First-principles data

rhombohedral InTi2C [R3m] | PBEsol | lowest optical phonon at the zone centre (negative if imaginary): 93.59 cm⁻¹
rhombohedral Ga3Al2N3As2 [R3m] | PBEsol | density of states within about 0.2 eV of the Fermi level: 0.149 states/eV per atom
cubic Ti2TaAl [Fm-3m] | rev-vdW-DF2 | calculated band gap: 0.0 eV
rhombohedral Bi4S3SeTe2 [R3m] | vdW-DF3-opt2 (remark: doubtful: it includes the strain energy of another functional's geometry) | formation energy: -0.4 eV per atom
cubic LiScNiSi [F-43m], ε_biax = +2.4% in the (001) plane, all other strains zero | PBEsol (remark: without LO-TO splitting) | highest zone-center phonon frequency: 442 cm⁻¹
rhombohedral Pb3Bi2Te6 [R-3m] | LDA (remark: without LO-TO splitting) | highest zone-center phonon frequency: 138 cm⁻¹
tetragonal IrNi2InB [P4/mmm] | PBEsol | resistivity times mean free path, ρλ (in the basal plane): 11.73 10⁻¹⁶ Ω m² | resistivity times mean free path, ρλ (along c): 13.32 10⁻¹⁶ Ω m² | Poisson's ratio (Hill average): 0.369 | longitudinal speed of sound in a polycrystal: 5.005 km/s | transverse speed of sound in a polycrystal: 2.277 km/s | elastic Debye temperature: 329.4 K
MgGa2GeN4 [I-42m], -1.5% uniaxial strain along [001], other dimensions held | PBEsol+D3(BJ) | calculated band gap: 2.2 eV
cubic VTaNbIr [F-43m] | mBEEF (remark: doubtful) | mean Fermi velocity: 2.752 10⁵ m/s
tetragonal PdCuSbO [P4/nmm] | MS-PBEl | volume: 18 Å³ per atom
tetragonal MgCdHg2Se4 [I-42m] | evGW0@r²SCAN | calculated band gap: 1.0 eV
trigonal WMo2S5Te [P3m1], biaxial ε_∥ = -0.5%, (0001) plane | rVV10 (remark: without LO-TO splitting) | highest zone-center phonon frequency: 435 cm⁻¹
rhombohedral KAlSbH [R3m], ε_biax = +2% in the (0001) plane, all other strains zero | PET-OMat-S (machine-learned potential) | energy relative to the unstrained cell: 4.975 meV/atom | mean in-plane stress, positive in tension: 1.436 GPa
rhombohedral In5N2As3 [R3m], at 3 GPa | PET-OMat-S (machine-learned potential) (remark: without LO-TO splitting) | highest zone-center phonon frequency: 505 cm⁻¹
tetragonal Sn3Si7 [I-4m2] | r2SCAN (remark: without LO-TO splitting) | highest zone-center phonon frequency: 465 cm⁻¹
trigonal LiInRuH6 [P312] | SevenNet-0+D3(BJ) (machine-learned potential) | formation energy: -0.2 eV per atom
CaScTaIr2 [I-4m2] | PBEsol | resistivity times mean free path, ρλ (in the basal plane): 24.70 10⁻¹⁶ Ω m² | resistivity times mean free path, ρλ (along c): 16.22 10⁻¹⁶ Ω m² | Poisson's ratio (Hill average): 0.377 | longitudinal speed of sound in a polycrystal: 4.170 km/s | transverse speed of sound in a polycrystal: 1.850 km/s | elastic Debye temperature: 227.1 K
trigonal SnSiC [P-3m1], under uniaxial strain of -1.5% in the [1-100] direction | PBEsol | density of states within about 0.2 eV of the Fermi level: 0.136 states/eV per atom | energy relative to the unstrained cell: 2.104 meV/atom | uniaxial stress, positive in tension: -2.554 GPa
monoclinic Sb [C2/m] | r²SCAN+D3(BJ) | density: 6.602 g/cm³ | mean distance to the nearest neighbour: 2.908 Å | lattice constant a: 7.502 Å | lattice constant b: 4.300 Å | lattice constant c: 4.545 Å | β of the conventional cell: 123.3 ° [expt.: Sb (R-3m): density = 6.62 g/cm³ (as-cast)]
trigonal BaLaZn2Ge2 [P-3m1] | HSE06 | calculated band gap: 0.0 eV
rhombohedral HgSnCl6 [R-3] | r2SCAN | formation energy: -1.0 eV per atom
orthorhombic PbCd2S2Se [Cmc2_1] | OFR2 | mean electron effective mass: 0.68 electron masses
HfAu4Zn [Cmmm] | HSE06 | formation energy: -0.4 eV per atom
hexagonal Mo2BSi [P6_3/mmc], in the Mo2BGe lattice | HSE06 | density of states within about 0.2 eV of the Fermi level: 0.384 states/eV per atom